First-principles data

compound	case	theory	remark	isotropic ²⁹Si hyperfine coupling a [MHz]	axial ²⁹Si hyperfine coupling b (A∥ = a + 2b) [MHz]
Si-I	Cr_{i}, charge +1, spin 5/2, about Td symmetry, nucleus: Si with 4 Si at 2.36 Å, 6.09 Å from the atom with the most spin, mean of 24 alike	r2SCAN on HSE06 geometries	the isotropic part lacks core polarization	-0.79	-0.14